Within DFT-LDA, orthorhombic SiSSe (Ima2) (+2% biaxial strain in the (010) plane) (remark: doubtful: it relaxed to a cell whose proportions differ from the given one's by over 8%) is found to have a mean atomic volume of 25 A^3/atom.

orthorhombic yttrium palladium silicide Y2PdSi (Amm2) was studied in rev-vdW-DF2, where its heat of formation equals -0.9 eV/atom.

GaAlNP (P3m1) was studied in HSE06 hybrid DFT, where its K0 equals 121 GPa.

Within optB86b-vdW, tetragonal Li2HfZnIn2 intermetallic (I4mm) is found to have an average DOS within approximately ±0.4 eV of the Fermi level of 0.374 states/eV per atom.

Within r²SCAN+rVV10, monoclinic ordered SnSi0.5Ge0.5Se3 (P21) is found to have a mh* (harmonic average over directions) of 0.787 m_0, a max. Γ phonon freq. (computed cell) of 442.9 cm⁻¹ and an energy relative to the composition-weighted average of SnGeSe3 and SnSiSe3 in their P21/c forms of 0.582 meV/atom.

monoclinic CoCuAl5 intermetallic (Cm) was studied in SCAN, where its calculated band gap Eg equals 0.0 eV.

Ba3FeBi2O9 (P-3m1) (+6.75% shear strain between [11-20] and [1-100]) was studied in AM05, where its magnetic moment per atom equals 0.3 μB per atom.

orthorhombic Tl2PdClBr3 (Amm2) was studied in r²SCAN+SOC, where its heat of formation equals -0.9 eV/atom.

Within r2SCAN meta-GGA, Ag2RhO2F (P-3m1) is found to have a lowest zone-centre optic mode frequency (negative when imaginary) of -43.53 cm⁻¹.

Rb2YScS4 (P-3m1) was studied in r²SCAN+D3(BJ), where its calculated band gap Eg equals 2.4 eV.

Within HSE06 hybrid DFT, tetragonal Sr2NaLaIr intermetallic (P4/mmm) is found to have a heat of formation of -0.2 eV/atom.

Te (P3121) (+3% shear strain between [0001] and [1-100]) was studied in vdW-DF3-opt1 (remark: doubtful: it relaxed to a cell whose proportions differ from the given one's by over 8%), where its strain-induced change in total energy equals 4.378 meV/atom and its shear stress component equals 1.462 GPa.

trigonal sodium lithium zinc selenide NaLiZnSe2 (P3m1) was studied in DFT (PBEsol), where its mean atomic volume equals 21 A^3/atom.

monoclinic ordered AgAlS0.5Te0.5Se (C2) (-0.5% biaxial strain in the (001) plane) was studied in DFT (PBEsol) (remark: doubtful), where its average high-frequency dielectric constant equals 7.577 and its static refractive index n(0) averaged over directions equals 2.753.

Within HSE06+D3(BJ), hexagonal ordered Mo0.5W0.5Se2 (P-6m2) is found to have a heat of formation of -0.7 eV/atom.

orthorhombic scandium gallium aluminum nitride ScGaAlN3 (Imm2) was studied in r2SCAN meta-GGA, where its mh* (harmonic average over directions) equals 0.517 m_0.